Crystal, Space group, System, Functional, E_vac (most electronegative element) [eV], net magnetic moment of the vacancy supercell relative to the pristine supercell [Bohr magnetons]
niobium tungsten sulfide (NbWS4), P-6m2, neutral V_S center, r²SCAN, 2.48, 1.14